{"formula": "orthorhombic ordered W0.75Mo0.25Se2", "sg": "Imm2", "case": "-0.8% biaxial strain parallel to (010)", "xc": "PBE+D3(BJ)", "energy relative to the unstrained cell [meV/atom]": 1.936, "mean in-plane stress, positive in tension [GPa]": -1.896}
{"formula": "hexagonal TiMoS4", "sg": "P-6m2", "case": "sheared by +2.25% between the [11-20] and [1-100] axes", "xc": "PBE+D3(BJ)", "energy relative to the unstrained cell [meV/atom]": 1.733, "shear stress [GPa]": 1.444}